First-principles data

When AlIn3Si2S2 (C2) is calculated with GGA-PBEsol, the average electron effective mass is 0.09 m_0. We ran LDA on CsIrTe2 (P6_3/mmc) and found that its average electron effective mass is 0.22 m_0. When Ca3AsFBr2 (P4/mmm) is calculated with r²SCAN, the average electron effective mass is 0.42 m_0. When Cu4TiTe4 (I-42m) is calculated with GGA-PBEsol, the average electron effective mass is 0.80 m_0.